Simulation summary

## triclinic C13H10BrNO2 in P-1, #2
r2SCAN+rVV10 results
energy above the ground-state hull: 267 meV/atom
atomization energy per atom: 5.15 eV per atom
crystal density: 1.75 g/cc

## rhombohedral Hf2AsN in R3m, #160
DFT-r2SCAN results
per-atom electron population of the occupied N(2p) states: 4.1
barycentre of the filled part of the N 2p band referenced to the Fermi energy: -5.82 eV

## monoclinic Y2ZrNbN4 in P2/m, #10
DFT-r2SCAN results
ρλ product along the least favorable axis: 14.5 ×10⁻¹⁶ Ω m²

## hexagonal YCu3Au2 in P6/mmm, #191
DFT-r2SCAN results
reflectivity at 450 nm: 47 %
reflectivity at 550 nm: 56 %
reflectivity at 633 nm: 61 %
reflectivity at 650 nm: 63 %

## orthorhombic Y3Mg4Pt4 in Immm, #71
DFT-r2SCAN results
ρλ product along the least favorable axis: 21.4 ×10⁻¹⁶ Ω m²

## tetragonal CmTeF in P4/nmm, #129
DFT-r2SCAN results
total moment μ_tot: 0.00 μB per formula unit

## cubic Ra2GdTaO6 in Fm-3m, #225, Mössbauer hyperfine parameters of 155Gd
DFT-r2SCAN results
δ(Gd) relative to the SmPd3 source: 0.46 mm/s
signed quadrupole coupling constant (QCC) of Gd: 0.00 mm/s

## monoclinic YGa4 in P2_1/m, #11
DFT-r2SCAN results
EFG Vzz (Y): 1.04 ×10²¹ V/m²
yttrium electric field gradient (EFG) asymmetry parameter: 0.13

## ScWN3 in P21/m
DFT-r2SCAN results
mean Bader charge on scandium atoms: 2.00 e
mean Bader charge on tungsten atoms: 2.56 e
mean Bader charge on nitrogen atoms: -1.52 e

## (C12H10O4N2)Cl2 in C2
r2SCAN+rVV10 results
per-atom electron population of the occupied C(2p) states: 2.5
occupied C 2p band centre relative to the VBM: -5.31 eV
per-atom electron population of the occupied H(1s) states: 0.6
occupied H 1s band centre relative to the VBM: -6.40 eV
per-atom electron population of the occupied O(2p) states: 4.6
occupied O 2p band centre relative to the VBM: -3.77 eV

## C14 Laves phase TmRe2
DFT-r2SCAN results
plasma frequency: 4.08 eV
root mean square (RMS) electron velocity on the Fermi surface: 4.12 ×10⁵ m/s
figure of merit ρ0λ: 13.3 ×10⁻¹⁶ Ω m²
minimum unscreened plasma frequency: 3.97 eV
ωp,max: 4.28 eV
ρ0λ along the best axis: 11.6 ×10⁻¹⁶ Ω m²

## orthorhombic YAuGa in Imm2, #44
DFT-r2SCAN results
volume per atom: 20.6 Å³ per atom

## triclinic H2S·2HF in P1, #1
r2SCAN+rVV10 results
conduction-band effective mass 16° off the bc-plane normal: 0.47 m₀
conduction-band effective mass at 25° from [11−1]: 0.56 m₀
conduction-band effective mass at 16° from [011]: 0.66 m₀

## NiGeSe3 in C2/m
DFT-HSE06 results
computed bandgap energy: 1.79 eV

## hexagonal Sc3SiN2 in P6_3/mmc, #194
DFT-r2SCAN results
width of the energy range where the principal components of Re ε differ in sign: 0.00 eV
mean ε2 over 800–2500 nm (interband only, no Drude term): 24

## monoclinic NiZr2S4 in Cm, #8
DFT-HSE06 results
computed minimum direct energy gap: 0.75 eV
computed energy gap including spin-orbit interaction: 0.75 eV
computed Eg^dir (with SOC): 0.75 eV